First-principles data

| crystal | system | method | remark | log10 of the net rate per site in s⁻¹ at 150 °C, ignoring competing reactions | log10 of the net rate per site in s⁻¹ at 250 °C, ignoring competing reactions | log10 of the net rate per site in s⁻¹ at 350 °C, ignoring competing reactions | log10 of the net rate per site in s⁻¹ at 450 °C, ignoring competing reactions |
|---|---|---|---|---|---|---|---|
| amorphous SiO2 with a methylated surface, used as a model of SiOCH, having 2.8 Si-CH3 and 1.4 OH per square nanometer | reaction O-H* + Hf(NO3)4 → O-Hf(NO3)3* + HNO3, 1.45 nm² surface unit cell, gas-phase pressure of 10 Pa | transition-state theory on rev-vdW-DF2//r²SCAN+rVV10 | this method missed its lab check on sticking probabilities; one patch of a glass that a learned potential made; other bonds change too; the product isn't quite the equation's; the saddle covers only an earlier part of the step; the slab may have a lower form | 1.3 | 0.5 | 0.0 | -0.4 |